First-principles data

Crystal & Symmetry & Functional & Total DOS at the Fermi energy [states/eV per atom] \\
\hline
orthorhombic AuSi4 & Ccce & DFT-PBEsol & 0.404 \\